Simulation summary

- CHCHCCH(a) → CHCHCC(a) + H(a) on the Ru(10-15) facet: harmonic transition-state theory on rev-vdW-DF2 (remark: this method missed its lab check on barriers) log10 of the forward rate constant in s⁻¹ (200 °C) 8.7, log10 of the forward rate constant in s⁻¹ (300 °C) 9.5, log10 of the forward rate constant in s⁻¹ (400 °C) 10.1, log10 of the backward rate constant in s⁻¹ (300 °C, per site at unit coverages) 6.4
- free pair of neutral sulfur and potassium atoms, lowest electronic state found, relative to the separate atoms: scalar-relativistic CCSD(T) (remark: not checked against measurements) interaction energy (1.6 Å apart) 7.774 eV, interaction energy (1.8 Å apart) 2.875 eV, interaction energy (2 Å apart) 0.114 eV, interaction energy (2.2 Å apart) -1.346 eV
- bare RuAl(110) surface, C atom (bonded to H and 2 C) of intact adsorbed aniline, coverage 1.00 per nm²: RPBE ΔSCF on r2SCAN+rVV10 geometries (remark: its lab check passed, but had no case like this) core-level C 1s binding energy (from the Fermi level, calibrated to one measured line) 284.31 eV
- RP-phase Sr2TiO4 with 4 Ba_Sr per 4 f.u., lowest arrangement found, stress-free, space group P4/nmm: PBEsol (remark: not checked against measurements) lowest zone-center optical phonon (28-atom cell, no LO-TO splitting) 54 cm-1, highest zone-center optical phonon (28-atom cell, no LO-TO splitting) 765 cm-1
- Pb-doped polar orthorhombic HfO2 (Pca2₁) with Pb on 3.12% of cation sites and charge-compensating vacancies on 1.56% of O sites, stress-free, one quasi-random Hf31PbO63 cell, uniform polarization reversal with oxygen crossing the cation planes, through Pbcm: PBEsol (remark: the same calculation in r2SCAN+rVV10 missed its lab check; real films switch at far lower fields) intrinsic coercive field from the path's steepest slope (forward) 20.7 MV/cm, intrinsic coercive field from the path's steepest slope (backward) 18.6 MV/cm
- gas-phase reaction Mo(CO)5 + SiF(OH)(OSiH3)2 → MoH(OSiF(OSiH3)2)(CO)5, second reactant: a molecular model of a silanol beside a fluoride; surface modeled: silica: ωB97M-V//ωB97X-D3(BJ) (remark: not checked against measurements) activation enthalpy at 298 K (from separated reactants, singlet path) 62.6 kJ/mol
- zincblende GaAs (F-43m, #216), gallium vacancy defect (VGa), charge -1, spin 1, about C3v symmetry, nucleus: Ga with 4 As at 2.44 to 2.47 Å, 2.44 Å from the atom with the most spin, mean of 3 alike: HSE06 (remark: probably depends on the cell's size; the isotropic part lacks core polarization) isotropic ⁶⁹Ga hyperfine coupling a -21.7 MHz, axial ⁶⁹Ga hyperfine coupling b (A∥ = a + 2b) 1.35 MHz
- thermal ALD of Mo on Mo(110) from Mo(PhMe)2, then O2, then CH3OH, doses: 10 Pa for 2 s then 100 Pa for 10 s then 100 Pa for 10 s, with 5 s purges: a mean-field microkinetic model on optB88-vdW//rev-vdW-DF2 (worse than guessing on published processes) (remark: this model missed its lab check; the model has no sink for the precursor's carbon, so any that stays limits growth; saturation is unsure, as dense layers rebuild the surface; no growth of Mo, with solid MoO2 favoured; that may be false, as this functional puts deposition too far uphill) net Mo growth per cycle (100 °C) 0.00 atoms/nm²
- loss of NH2 from SnCl(NH2)3 to give SnCl(NH2)2 in the gas phase: CCSD(T)//ωB97X-D3(BJ) (remark: not checked against measurements) bond dissociation energy at 0 K 3.16 eV
- bare Rh(111), surface Rh atom (bonded to 9 Rh, and to Cl and Al of the adsorbate; 0.1 Å above the adsorbate-free surface's top heavy atom) beside intact adsorbed AlMe2Cl, coverage 1.01 per nm²: r2SCAN on r2SCAN+rVV10 geometries (remark: partly dissociated, with a bond stretched by over 18%; at best metastable, as a reacted form is lower) Bader charge of Rh (ground state) 0.02 e, Bader charge of Rh (with the core hole, counting its charge) -0.08 e
- otherwise H-covered Ge(001)-2×1, reaction B2H6(g) → BH3* + BH3(g) (dissociative adsorption; one BH3 stays on the Ge atom) at the two atoms of one dimer (bare Ge and bare Si), 2.56 nm² cell: rev-vdW-DF2//r2SCAN+rVV10 (remark: not checked against measurements) adsorption energy before reaction (negative if bound) -0.26 eV, reaction energy (from the separated reactants to the separated products) 0.45 eV
- one Y atom on free-standing monolayer 1H-NbS2 with one S vacancy in the upper face, where it lands from above: rev-vdW-DF2 Bader charge of Y 1.50 e, Hirshfeld moment of Y 0.00 μB, net spin moment 0 μB, shortest Y-S distance 2.59 Å, shortest Y-Nb distance 3.10 Å